Calculated properties

A complex of a boron substitutional on carbon and a carbon-site vacancy (B_{C}–V_{C}) in 4H-carborundum (P63mc) (kk configuration on C sites, total magnetic moment 1 μ_B for q = 0 and 0 μ_B for q = -1) was studied in HISS (remark: such values missed their lab check), where its emission width at 0 K (electron capture at charge 0) equals 0.43 eV and its emission width at 0 K (hole capture at charge -1) equals 0.45 eV.
A palladium substitutional on gallium (Pd_{Ga}) in beta-gallia (6-coordinate Ga site, mean Ga–O bond length 2.00 Å, spin-only moments 1 μB (charge 0) and 2 μB (charge -1)) was studied in HISS (remark: the host also self-traps holes; such values missed their lab check), where its emission width at 0 K (hole capture at charge -1) equals 0.58 eV.
Within HISS, a complex of gold on a lattice site and interstitial oxygen (Au_{Si}–O_{i}) in elemental silicon (Si) (spin magnetic moments of 0 and 1 μB in charge states +1 and 0, respectively) (remark: such values missed their lab check) is found to have an emission width at 0 K (electron capture at charge +1) of 0.12 eV and an emission width at 0 K (hole capture at charge 0) of 0.11 eV.
A complex of a hafnium substitutional on silicon and a magnesium substitutional on silicon (Hf_{Si}–Mg_{Si}) in beta-trisilicon tetranitride (total magnetization (μB): 1 for q = +1, 0 for q = 0, metastable minimum for q = 0) was studied in r²SCAN (remark: one charge would lose its carrier to a band; depends on the cell's size; such values missed their lab check), where its emission width at 0 K (electron capture at charge +1) equals 0.43 eV.
A complex of antisite arsenic on the gallium sublattice and interstitial hydrogen (As_{Ga}–H_{i}) in gallium(III) arsenide (GaAs) (spin magnetic moments of 1 and 0 μB in charge states 0 and -1, respectively) was studied in HISS (remark: one charge is never the lowest (negative U); such values missed their lab check), where its emission width at 0 K (electron capture at charge 0) equals 0.13 eV and its emission width at 0 K (hole capture at charge -1) equals 0.12 eV.
C on O's site next to interstitial H in HfZrO4 (Pc) (on the O site with 2 Hf + 2 Zr neighbours at a mean 2.19 Å, net spin 1 μB at charge -2 and 0 μB at charge -3, in a metastable form at charge -2) was studied in HISS (remark: one charge is never the lowest (negative U); the host also self-traps holes; such values missed their lab check), where its emission width at 0 K (hole capture at charge -3) equals 0.51 eV.
Within DD-r²SCAN, interstitial iron (Fe_{i}) in baddeleyite-type hafnium dioxide (spin magnetic moments of 4 and 3 μB in charge states +2 and +1, respectively) (remark: the host also self-traps holes; such values missed their lab check) is found to have an emission width at 0 K (hole capture at charge +1) of 0.52 eV.
Within DD-r²SCAN, a complex of a silicon substitutional on gallium and interstitial hydrogen (Si_{Ga}–H_{i}) in gallium(III) nitride (GaN) (spin magnetic moments of 1 and 0 μB in charge states +1 and 0, respectively) (remark: one charge is never the lowest (negative U); the pair isn't bound at some charges; such values missed their lab check) is found to have an emission width at 0 K (electron capture at charge +1) of 0.59 eV.
Re on Al's site in wurtzite AlN (P63mc) (net spin 1 μB at charge +3 and 2 μB at charge +2) was studied in HSE (remark: such values missed their lab check), where its emission width at 0 K (electron capture at charge +3) equals 0.55 eV.
A platinum substitutional on titanium (Pt_{Ti}) in rutile titania (P42/mnm) (spin magnetic moments of 1 and 0 μB in charge states -1 and -2, respectively) was studied in DD-r²SCAN (remark: the spin is unsure; depends on the cell's size; the host also self-traps holes; such values missed their lab check), where its emission width at 0 K (hole capture at charge -2) equals 0.42 eV.